crystal  space group  case  method  remark  result
Co2Ag3Al3  #123  at 5 GPa  PBEsol+DMFT  -  largest lasting moment of a d shell in the paramagnet 0.350 μB; largest instantaneous moment of a d shell 1.364 μB; mass enhancement of the quasiparticles 1.625
SbOBr  #129  -  r²SCAN+D4  -  median energy of the optical transitions 5.462 eV
Co3PtNi2  #156  -  DFT (LDA)  doubtful  magnetocrystalline anisotropy (positive for an easy axis) 0.144 meV/atom; magnetocrystalline anisotropy per volume (positive for an easy axis) 2.079 MJ/m³
AlGa4NP4  #160  -4.5% biaxial strain in the (0001) plane  HISS  -  calculated smallest direct gap 1.061 eV